Simulation summary

Q: What does HSE06 give for In2B3AsSb4 in R3m (remark: doubtful: it includes the strain energy of another functional's geometry)?
A: The enthalpy of formation is 0.3 eV atom⁻¹.

Q: What does HSE06 give for GeHfO3 in P4mm?
A: The strong optical absorption onset E_onset at 10 μm⁻¹ is 4.466 eV, the reflectance R at λ = 589 nm is 14.74 %, the real part of the complex refractive index at 589 nm is 2.246, the extinction coefficient k at 589 nm is 0.000 and the extinction coefficient k at 193 nm is 0.872.

Task: estimate the r2SCAN result for zirconium monogermanide in P6_3/mmc (B4-type starting model) (remark: doubtful).
Answer: average Fermi velocity 4.376 10⁵ m/s

Q: What does SCAN give for W3GaC2 in P63/mmc (-2.4% biaxial strain in the (0001) plane)?
A: The electronic density of states near the Fermi level (within about 0.4 eV) is 0.621 states/eV per atom.

Task: estimate the PBEsol result for MnRhAu in P4/nmm.
Answer: average volume per atom 15 Å³/atom

Task: estimate the rVV10 result for GaSF in P3m1 (pressurized to 1 GPa).
Answer: average electron effective mass 0.26 m_e

Task: estimate the r2SCAN result for HfPdCo in I4mm.
Answer: net spin moment 0.4 μB per atom

Task: estimate the PBEsol result for Pd2Co3In3 in P-62m.
Answer: enthalpy of formation 0.1 eV atom⁻¹